Calculated properties

The reaction C4H9S* → C4H8 + S* + H* at a full inhibitor layer of butanethiol (bound by BuSH → C4H9S* + H*; 0.8 per nm²) on bare noncrystalline HfO$_2$ (supercell area of 1.19 nm²) was studied in transition-state theory on ωB97M-V//r²SCAN+rVV10 (remark: r2SCAN+rVV10 missed its lab check on layers' densities and losses; one patch of a glass that a learned potential made), where its log10(net TOF / s⁻¹) at 150 °C, without competing reactions equals -18.7, its log10(net TOF / s⁻¹) at 250 °C, without competing reactions equals -12.5, its log10(net TOF / s⁻¹) at 350 °C, without competing reactions equals -8.4 and its log10(net TOF / s⁻¹) at 450 °C, without competing reactions equals -5.3.